Calculated properties

We ran B2GP-PLYP-D3(BJ)//ωB97X-D3(BJ) on the gas-phase dissociation GeMe2I → GeMe2 + I (remark: not checked against measurements; a structure keeps a stray imaginary mode) and found that its energy required to break the bond at T = 0 K is 1.98 eV.

We ran ωB97M-V//r2SCAN+rVV10 on the reaction O-H* + O-ZnEt* → (O)2Zn* + C2H6 (later ligand exchange; following O-H* + ZnEt2 → O-ZnEt* + C2H6; the grafted Zn is bonded to one O and two OH of the surface) on hydroxyl-terminated α-Al2O3(0001), 15.3 bridging OH per nm² (lateral cell area of 1.37 nm²) (remark: r2SCAN+rVV10 missed its lab check on barriers) and found that its E_act is 1.50 eV and its E_a,rev (from adsorbed products) is 1.39 eV.

When atomic F adsorbed on Ru/Si-terminated CsCl-type RuSi(110) is calculated with rev-vdW-DF2, the change in zero-point vibrational energy (ZPVE) upon adsorption is 0.05 eV, the net Bader charge of the adsorbate is -0.87 e, the adsorbate-induced work function change, one adsorbate per 0.97 nm² is 0.33 eV and the wavenumber of the stiffest harmonic adsorbate mode is 599 cm⁻¹.

We ran r2SCAN+rVV10 on vacancy-compensated Hf-doped Al0.75Sc0.25N in the layered hexagonal phase, kept flat, with 12.5% Hf and 4.17% vacancies per cation site (0 GPa, Al28Sc12Hf6N48 quasirandom supercell, single configuration) and found that its effective coordination number of Al is 4.3, its mean bond length of aluminum atoms is 1.964 Å, its effective coordination number of Hf is 4.7, its mean bond length of hafnium atoms is 2.086 Å, its effective coordination number of Sc is 4.7 and its mean bond length of scandium atoms is 2.112 Å.

When Be on Ta's site in amorphous Ta36Si14N50 (mean over sites) is calculated with RPBE on r2SCAN geometries (remark: not checked against measurements; a learned potential made the glass; only 1 site gave a value), the site-substitution energy against elemental bulk Be and Ta is 0.30 eV.

When tricarbonyl(trimethylenemethane)ruthenium adsorbed on a full inhibitor layer of butylphosphonic acid (bound by BuPO3H2 → PC4H10O3* + ½ H2; 5.4 per nm²) on clean (111) facet of Cu (at a gas pressure of 10 Pa, in a 1.48 nm² simulation cell) is calculated with transition-state theory on rev-vdW-DF2//r2SCAN+rVV10 (remark: not checked against measurements; with estimated vibrations), the log10 θ_mol,eq (fractional, non-reactive) at 250 °C is -11.5.

We ran RPBE//rev-vdW-DF2 on *SiBr2I2 → *SiBr2I + *I on t-MoSi2(112) (tetragonal phase, Si-terminated) (remark: an adsorbate has partly split) and found that its forward activation barrier from the adsorbed reactant is 0.24 eV.

When the ligand transfer F* + HI → I* + HF, which hands I to a top Zn atom (originally bonded to 4 F and 1 O) on fluorinated wurtzite ZnO(10-10), with 11.9 F per nm² (1.34 nm² cell) is calculated with r2SCAN+rVV10 (remark: this method missed its lab check on barriers; the surface is metastable, as it has a lower form), the E_a from the adsorbed state is 0.07 eV, the E_TS relative to the separated reactants is -0.37 eV, the reverse activation barrier relative to the adsorbed products is 0.69 eV and the overall activation energy with desorption included, taken as the largest climb from any state to a later one is 0.26 eV.

We ran r2SCAN-D4//ωB97X-D3(BJ) on e + SbO2F → F + SbO2+ + 2e (dissociative ionization, gas phase) (remark: not checked against measurements; a ground state's spin is unsure) and found that its E_th (thermochemical, 0 K) is 13.69 eV.

We ran optB88-vdW//rev-vdW-DF2 on CH3OH* → CH3* + OH* on Co/Si-terminated CoSi(100) (remark: not checked against measurements) and found that its reaction energy for separately adsorbed reactants and products is -1.02 eV.

We ran ωB97M-V//r2SCAN+rVV10 on SiMe4 adsorbed on chlorinated monoclinic HfO2(-111), with 2.3 terminal Cl and 6.9 bridging Cl per nm² (adsorbed without dissociation, 0.76/nm²) (remark: not checked against measurements) and found that its adsorption energy (negative if bound) is -0.43 eV.

We ran rev-vdW-DF2 on SiF3I* → SiF3* + I* on Ni/Si-terminated NiSi(111) and found that its breaking Si-I bond distance at the TS is 2.54 Å, its absolute value of the transition-state imaginary frequency, frozen slab is 87 cm⁻¹, its net atomic Bader charges summed over the adsorbate in the transition state is -0.18 e and its zero-point energy correction to the forward activation energy is -0.02 eV.

When LaPd2Si2 (space group No. 139) is calculated with r2SCAN + Boltzmann transport (remark: this method missed its lab check), the a-axis phonon-limited resistivity at 673 K is 59.2 uOhm cm, the electrical resistivity due to phonon scattering at 673 K, current along c is 25.9 uOhm cm and the directionally averaged electron-phonon resistivity at 673 K is 41.5 uOhm cm.

When an O atom (bonded to 1 In, 1 Ga and 1 Zn at 1.83 to 2.12 Å) in a-InGaZnO4 (low density, 5.53 g/cc) (defect-free, melt-quenched sample 5) is calculated with r2SCAN meta-GGA (remark: such values missed their lab check; a learned potential made the glass), the ¹⁷O C_Q is 5.20 MHz and the asymmetry parameter of the nuclear quadrupole interaction is 0.74.

We ran DD-r2SCAN on a platinum substitutional on silicon in alpha-quartz silicon dioxide (space group No. 154) (spin state with total moment 1 μB for defect charge +1 and 2 μB for defect charge 0) (remark: the spin is unsure) and found that its donor level (0/+) above E_v is 2.61 eV and its donor ionization energy (0/+) is 7.97 eV.

When the reaction Co(CO)3* → Co(CO)2* + CO* on Si-terminated CoSi2(111) precovered with 16.1 Si per nm² (1.12 nm² cell) is calculated with harmonic transition-state theory on RPBE//rev-vdW-DF2, the lg(k_fwd/s⁻¹) at 200 °C is 9.4, the lg(k_fwd/s⁻¹) at 300 °C is 10.0, the lg(k_fwd/s⁻¹) at 400 °C is 10.4 and the log10(k_rev/s⁻¹) at 300 °C, per site at unit coverages is 8.8.

When one HF molecule in amorphous organosilicate dielectric (SiCOH) averaging 0.33 methyl groups per silicon atom (simulated as Si30C10O55H30) (one cell, at the bottleneck, ring composition Si10O10, d(center–nearest atom, pristine glass) = 2.62 Å, contact d_min = 2.14 Å (H···H)) is calculated with transition-state theory on r2SCAN+rVV10 (remark: not checked against measurements; the glass is a bond-switching model; may hold only below about 10^3 Pa; uncertain by an order of magnitude or more; a real film may be far more permeable), the log_10 of the 25 °C dilute-gas permeability through that cell, expressed in mol s⁻¹ m⁻¹ Pa⁻¹ is -9.8.

We ran PBEsol on r2SCAN+rVV10 geometries on a free-standing (101) film of 6 cation layers cut from tetragonal (P42/nmc) ZrO2 (indexed on a 3.6 × 3.6 × 5.2 Å cell, 1×2 cell, bare, doped with 2 Y for Zr and 1 O vacancy per 91 Å² cell, dopants in the outermost cation layer) (remark: not checked against measurements) and found that its solution energy relative to bixbyite Y2O3 and monoclinic ZrO2 is -0.773 eV per Y and its ΔE_vac(doped) − ΔE_vac(undoped) with ΔE_vac taken as dopant-side face minus far face is -0.38 eV.

We ran LDA on r2SCAN+rVV10 geometries on an isolated GaN(11-20) slab of 10 cation planes built from the P6_3mc wurtzite phase (after adsorption of 1 HF per 29 Å² on each of the two surfaces) (remark: not checked against measurements) and found that its surface energy γ (mean of both faces, relative to the crystal and free HF at 0 K) is 0.62 J m-2, its total energy minus the energies of bulk wurtzite (B4, P63mc) and isolated HF at 0 K is 111.7 meV per cation and its [E(slab + n HF) − E(bare slab) − n E(HF)]/n is -2.528 eV.

When a Si dangling bond (backed by two Ge and one Si) with added S near the interface of HfO2/SiO2 on Si0.75Ge0.25(001) strained to Si (depth 0.6 Å in Si0.75Ge0.25, interface 4 = lower (001) Si0.75Ge0.25 face meeting SiO2) is calculated with r2SCAN meta-GGA (remark: one site in one model; the site was built around H, so may be tight; a lower structure may be missing; not checked against measurements), the S binding energy at fixed charge state q = 0 (free-atom reference, positive = bound) is 3.12 eV.

When Si-C bond breaking by HF in the water-solvated SiF3-CH3 cluster model of a low-permittivity organosilicate (6 extra explicit H2O, [etchant] = 1 M, associative alternative to the lowest pathway found) is calculated with r2SCAN-D4/SMD//B3LYP-D4 (remark: this method missed its lab check), the Gibbs energy of activation at 25 °C taken as the largest increase from the reactants or any preceding minimum is 131.2 kJ/mol.

We ran RPBE//r2SCAN+rVV10 on the etch step (*Si)2(*SiCl)SiCl + HCl(g) → (*Si)(*SiCl)SiCl2 + *SiH (HCl breaking the Si-Si back bond; biaxially strained by +2%) on Si(100)-(2×1):Cl with one Cl per dimer atom (1.23 nm² slab model) (remark: not checked against measurements) and found that its E_ads of the reactant (negative if bound) is 0.05 eV and its reaction energy ΔE_r (product relative to isolated reactants) is 0.80 eV.

When a W atom (bonded to 3 O at 1.98 to 2.39 Å and 7 W at 2.75 to 3.31 Å; in the electrode's outer plane that the polarization points away from) in a stack of orthorhombic Hf0.5Zr0.5O2 between W(001) electrodes with 6.0 more O per nm² is calculated with PBEsol ΔSCF on r2SCAN geometries (remark: atoms' shifts narrowly missed their lab check; one small model of the interface; the stack has a lower, rebuilt form), the W 4f7/2 BE (vs. E_F, calibrated to one measured line) is 31.92 eV, the W 4f BE shift vs. the electrode-interior average is 0.87 eV, the W 4f BE shift due to initial-state effects, relative to the average BE inside the electrode is 1.04 eV and the final-state effect on the tungsten 4f binding energy relative to the average inside the electrode is -0.17 eV.

When a chlorine–hydrogen defect pair (Cl_S–H_i) in molybdenite (molybdenum(IV) sulfide) (space group No. 194) (2H polytype, lattice fixed to experiment, defect charge 0, point group Cs) is calculated with DFT (PBEsol), the length of the defect's H-Mo bond is 1.641 Å.